First-principles data

| formula | theory | remark | result |
|---|---|---|---|
| Si0.6N0.4:H glass (50 at.% H, ρ = 1.970 g/cm³) | r²SCAN+rVV10 | a learned potential made the glass | harmonic heat capacity (500 K) 1.36 J/(g K); harmonic heat capacity (600 K) 1.49 J/(g K) |
| silicon zinc titanium oxide glass (Zn/(Si+Zn+Ti) = 0.24, Ti/(Si+Zn+Ti) = 0.12) | r²SCAN+rVV10 | a learned potential made the glass | harmonic heat capacity (500 K) 0.829 J/(g K); harmonic heat capacity (600 K) 0.876 J/(g K) |
| Te-Si glass (18 at.% Si, balance Te) | r²SCAN+rVV10 | a learned potential made the glass | harmonic heat capacity (100 K) 0.170 J/(g K); harmonic heat capacity (150 K) 0.193 J/(g K); harmonic heat capacity (200 K) 0.205 J/(g K); harmonic heat capacity (250 K) 0.212 J/(g K); harmonic heat capacity (300 K) 0.216 J/(g K); harmonic heat capacity (400 K) 0.221 J/(g K) |
| glassy Fe-B-Co (18 at.% B and 7 at.% Co, balance Fe) | r2SCAN | a learned potential made the glass | harmonic heat capacity (100 K) 0.233 J/(g K); harmonic heat capacity (150 K) 0.332 J/(g K); harmonic heat capacity (200 K) 0.391 J/(g K); harmonic heat capacity (250 K) 0.427 J/(g K); harmonic heat capacity (300 K) 0.450 J/(g K); harmonic heat capacity (400 K) 0.476 J/(g K) |
| IGTO glass (Sn:Ga:In = 52:28:20) | r²SCAN+rVV10 | a learned potential made the glass | harmonic heat capacity (500 K) 0.464 J/(g K); harmonic heat capacity (600 K) 0.480 J/(g K) |
| amorphous Fe65Zr20Co9Si6 | r2SCAN | a learned potential made the glass | harmonic heat capacity (500 K) 0.394 J/(g K); harmonic heat capacity (600 K) 0.397 J/(g K) |
| ITZO glass (In:Sn:Zn = 81:11:8) | r²SCAN+rVV10 | a learned potential made the glass | harmonic heat capacity (500 K) 0.422 J/(g K); harmonic heat capacity (600 K) 0.434 J/(g K) |
| amorphous Co42Fe23B21Si14 | r2SCAN | a learned potential made the glass | harmonic heat capacity (100 K) 0.223 J/(g K); harmonic heat capacity (150 K) 0.331 J/(g K); harmonic heat capacity (200 K) 0.402 J/(g K); harmonic heat capacity (250 K) 0.447 J/(g K); harmonic heat capacity (300 K) 0.477 J/(g K); harmonic heat capacity (400 K) 0.513 J/(g K) |
| Se-Ge-Sb-Si glass (29 at.% Ge, 19 at.% Sb and 13 at.% Si, balance Se) | r²SCAN+rVV10 | a learned potential made the glass | harmonic heat capacity (100 K) 0.208 J/(g K); harmonic heat capacity (150 K) 0.251 J/(g K); harmonic heat capacity (200 K) 0.274 J/(g K); harmonic heat capacity (250 K) 0.287 J/(g K); harmonic heat capacity (300 K) 0.295 J/(g K); harmonic heat capacity (400 K) 0.304 J/(g K) |
| Sb-S-Se glass (32 at.% S and 28 at.% Se, balance Sb) | r²SCAN+rVV10 | a learned potential made the glass | harmonic heat capacity (500 K) 0.301 J/(g K); harmonic heat capacity (600 K) 0.303 J/(g K) |
| amorphous As26Se46Te28 | r²SCAN+rVV10 | a learned potential made the glass | harmonic heat capacity (100 K) 0.205 J/(g K); harmonic heat capacity (150 K) 0.236 J/(g K); harmonic heat capacity (200 K) 0.250 J/(g K); harmonic heat capacity (250 K) 0.257 J/(g K); harmonic heat capacity (300 K) 0.262 J/(g K); harmonic heat capacity (400 K) 0.266 J/(g K) |
| ZTO glass (Zn:Sn = 79:21) | r²SCAN+rVV10 | a learned potential made the glass | harmonic heat capacity (100 K) 0.213 J/(g K); harmonic heat capacity (150 K) 0.304 J/(g K); harmonic heat capacity (200 K) 0.372 J/(g K); harmonic heat capacity (250 K) 0.421 J/(g K); harmonic heat capacity (300 K) 0.456 J/(g K); harmonic heat capacity (400 K) 0.500 J/(g K) |
| zirconium titanium niobium oxide glass (Ti/(Zr+Ti+Nb) = 0.38, Nb/(Zr+Ti+Nb) = 0.19) | r²SCAN+rVV10 | a learned potential made the glass | harmonic heat capacity (500 K) 0.629 J/(g K); harmonic heat capacity (600 K) 0.651 J/(g K) |
| S-Sb glass (16 at.% Sb, balance S) | r²SCAN+rVV10 | a learned potential made the glass | harmonic heat capacity (100 K) 0.300 J/(g K); harmonic heat capacity (150 K) 0.379 J/(g K); harmonic heat capacity (200 K) 0.429 J/(g K); harmonic heat capacity (250 K) 0.460 J/(g K); harmonic heat capacity (300 K) 0.480 J/(g K); harmonic heat capacity (400 K) 0.502 J/(g K) |
| amorphous Zr67W28Ir5 | r2SCAN | a learned potential made the glass; some cells are partly ordered | harmonic heat capacity (100 K) 0.150 J/(g K); harmonic heat capacity (150 K) 0.177 J/(g K); harmonic heat capacity (200 K) 0.188 J/(g K); harmonic heat capacity (250 K) 0.193 J/(g K); harmonic heat capacity (300 K) 0.196 J/(g K); harmonic heat capacity (400 K) 0.200 J/(g K) |
| Se-In glass (6 at.% In, balance Se) | r²SCAN+rVV10 | a learned potential made the glass | harmonic heat capacity (500 K) 0.302 J/(g K); harmonic heat capacity (600 K) 0.304 J/(g K) |